Calculated properties

PBE+U run on Li2ZnNiF7 (Ima2) finished: unit cell dimension a = 10.55 Å, cell length b = 6.807 Å, c-axis length = 7.532 Å
HSE06+D3(BJ) run on C16H30Si2 (P-1) finished: calculated band-gap energy = 4.95 eV
DFT-r2SCAN run on Co3PtCu (R3m), at 2.5 GPa finished: mean atomic volume = 12.0 Å³ per atom
DFT-PBEsol run on LaRuCrSi2 (I-4m2) finished: mean atomic volume = 17.3 Å³ per atom